Calculated properties

SrGa2Te4 in I422 was studied in HSE06 hybrid DFT, where its net spin moment equals 0.00 μB/atom. TiSnO₄ in I-4m2 was studied in r2SCAN+rVV10, where its D_calc equals 5.09 g/cm³, its E_compound − E_competing phases equals 95 meV/atom and its E_coh equals 5.87 eV/atom. CuAlSi in F-43m was studied in isotropic Eliashberg theory in PBEsol, where its isotropic Migdal–Eliashberg critical temperature equals 0.0 K. Within r2SCAN+rVV10, CsCaCl3 in I4/mcm is found to have a net spin moment of 0.00 μB/atom. Li₂BaGe₂ in I4/mmm was studied in PBEsol with the coupling to phonons, where its Sommerfeld constant γ equals 9.99 mJ/(mol K²). NaLiCl2 in P4/mmm was studied in r2SCAN+rVV10, where its V/N equals 19.3 Å³ per atom. Within r2SCAN, from the Fermi surface, Hf3Sb in I-4 is found to have a mean plasma energy ħω_p of 1.44 eV. ThReAl in Imma was studied in PBEsol with the coupling to phonons, where its Sommerfeld constant γ equals 10.18 mJ/(mol K²). Within GW (G0W0@r2SCAN), CsCd(NO2)3 in R3 is found to have a theoretical E_gap of 5.67 eV. Within r2SCAN meta-GGA, RbB5C in Pm is found to have a net spin moment of 0.00 μB/atom. Within phonons alone in r2SCAN, at 300 K, Ti₄CNH₂ in R-3m is found to have a r2SCAN electron mean free path at 300 K of 4.2 nm. AgH₃F₄ in R-3 was studied in r2SCAN+D4, where its smallest separation ΔE_min to the next band for near-edge hole states equals 0.03 eV, its minimum eigenvalue of the hole effective-mass tensor equals 5.76 m₀ and its splitting between the top two valence bands at the VBM equals 0.15 eV. MnAs₄ in P2₁/c was studied in r2SCAN+rVV10, where its largest atomic magnetic moment equals 4.01 μB, its μ0M equals 0.00 T, its magnitude of the spin polarization at the Fermi level equals 0.0 % and its FM stabilisation energy against the most favourable competing order equals -15.9 meV per magnetic atom. RbK₇ZnSn in R3m was studied in r2SCAN meta-GGA, where its formation energy per atom equals -0.07 eV/atom. Ti₄O₇ in C2/m was studied in r2SCAN+U, where its D_calc equals 4.09 g/cm³ and its E_compound − E_competing phases equals 26 meV/atom. In experiments on Ti4O7 (triclinic, P-1), the density is 4.32 g/cm³ (X-ray density). Within rev-vdW-DF2, Ca2AsI in R-3m is found to have a formation energy per atom of -1.49 eV/atom.